Simulation summary

Q: What does binary-encounter-Bethe (BEB) theory on G0W0 levels//ωB97X-D3(BJ) give for gaseous MgBr (name: magnesium monobromide) (remark: not checked against measurements)?
A: The total EI cross section (8 eV) is 0.0293 Å², the total EI cross section (10 eV) is 0.513 Å², the total EI cross section (12 eV) is 1.60 Å², the total EI cross section (15 eV) is 3.42 Å², the total EI cross section (20 eV) is 5.49 Å² and the total EI cross section (30 eV) is 7.51 Å².